{"formula": "amorphous Al2O3 between TiN(001) electrodes", "case": "Al atom (bonded to 5 O at 1.94 to 2.08 Å and 1 N at 2.04 Å; 2.3 Å into the amorphous Al2O3 from the electrode's outer plane) in a stack", "xc": "PBEsol ΔSCF on r2SCAN geometries", "remark": "atoms' shifts narrowly missed their lab check; one small model of the interface; the stack has a lower, rebuilt form; the oxide's binding energies are probably too high", "Fermi-level-referenced Al 2p binding energy (calibrated with one measured line) [eV]": 75.92}